DFT results

monoclinic HfO2 [#14], Sn-H pair (Sn_Hf–H_i), spin state with total moment 0 μB for defect charge +1 and 1 μB for defect charge 0
functional: HSE06 hybrid DFT
remark: one charge is never the lowest (negative U); the host also self-traps holes; such values missed their lab check
FWHM at 0 K of the luminescence from hole capture by a centre of charge 0: 0.62 eV